First-principles data

Q: What does TPSS give for CoGe [Pnma, orthorhombic]?
A: The DOS within ~0.2 eV of EF is 0.715 states/eV per atom.

Task: estimate the WC result for cubic LuH2 (-1% biaxial strain in the (111) plane).
Answer: DOS within ~0.2 eV of EF 0.191 states/eV per atom and avg. Fermi velocity vF 7.208 10⁵ m/s